DFT results

Crystal  Case  Method  Remark  Gain in potential energy (at 78.8 fs) [eV]  Gain in potential energy (at 114.7 fs) [eV]  Gain in potential energy (at 141.5 fs) [eV]  Gain in potential energy (at 164.7 fs) [eV]  Gain in potential energy (at 186.3 fs) [eV]  Gain in potential energy (at 228.3 fs) [eV]
two-dimensional WSe2 monolayer  one impact of a neutral 25 eV Kr atom, impinging along the normal 0.1 Å from the topmost W atom, passing 1.84 Å and 1.87 Å from top-layer Se atoms, 0 K substrate, depth positive below the host's top atom, negative above  r2SCAN molecular dynamics  one trajectory, not a mean  15.59  17.02  16.76  12.32  7.46  10.81